DFT results

Compound  Symmetry  Theory  Result
Ta3Cs2Cl9  C2/m, no. 12  r2SCAN+rVV10  closest Ta–Cl contact distance 2.46 Å; closest Cs–Cl contact distance 3.33 Å
SnPd2O6  C2/m, no. 12  r2SCAN+rVV10  closest Pd–O contact distance 2.00 Å; closest Sn–O contact distance 2.07 Å
Nb4BBi2  I4/m, no. 87  r2SCAN  smallest boron–boron separation d_min 2.15 Å; closest Nb–B contact distance 2.40 Å; closest Nb–Bi contact distance 2.95 Å
Hg2CeRbI8  P-1, no. 2  r2SCAN+U  closest Hg–I contact distance 2.72 Å; closest Ce–I contact distance 3.06 Å; closest Rb–I contact distance 3.61 Å
Ga5Eu3  Cmcm, no. 63  r2SCAN  smallest gallium–gallium separation d_min 2.65 Å; closest Eu–Ga contact distance 3.14 Å
Hf5Sc5Si6  Amm2, no. 38  r2SCAN  closest Sc–Si contact distance 2.70 Å; closest Hf–Si contact distance 2.71 Å
Sn2Cs3Br4Cl3  Immm, no. 71  r2SCAN+rVV10  closest Sn–Cl contact distance 2.76 Å; closest Sn–Br contact distance 2.88 Å; closest Cs–Br contact distance 3.55 Å
Ni6Ge2B  P-62m  r2SCAN  closest Ni–B contact distance 2.07 Å; closest Ni–Ge contact distance 2.39 Å
LiSbS2  R-3, no. 148  r2SCAN  closest Sb–S contact distance 2.40 Å; closest Li–S contact distance 2.61 Å
CdGe2Br6  C2/m, no. 12  r2SCAN+rVV10  closest Cd–Br contact distance 2.78 Å; closest Ge–Br contact distance 2.80 Å
Cu3CoZr4  Pmm2, no. 25  r2SCAN  smallest copper–copper separation d_min 2.57 Å; closest Co–Cu contact distance 2.63 Å; closest Zr–Co contact distance 2.70 Å; closest Zr–Cu contact distance 2.71 Å
Nb2CoIrGe2  Pm  r2SCAN  closest Co–Ge contact distance 2.43 Å; closest Nb–Co contact distance 2.43 Å; closest Ir–Ge contact distance 2.55 Å; closest Nb–Ir contact distance 2.55 Å
Sn3Ga4MgSr2  P-4m2, no. 115  r2SCAN  closest Ga–Sn contact distance 2.68 Å; closest Mg–Ga contact distance 2.80 Å; closest Sr–Ga contact distance 3.60 Å
HfSc3C2S2  P3m1, no. 156  r2SCAN  closest Hf–C contact distance 2.29 Å; closest Sc–C contact distance 2.30 Å; closest Sc–S contact distance 2.62 Å; closest Hf–S contact distance 2.64 Å
Ge2IrTe2Se2  C2/m, no. 12  r2SCAN+rVV10  closest Ge–Ir contact distance 2.45 Å; closest Ge–Se contact distance 2.47 Å; closest Ir–Te contact distance 2.64 Å
Ni6ZnAl  P4/mmm  r2SCAN  closest Ni–Al contact distance 2.49 Å; smallest nickel–nickel separation d_min 2.49 Å; closest Ni–Zn contact distance 2.49 Å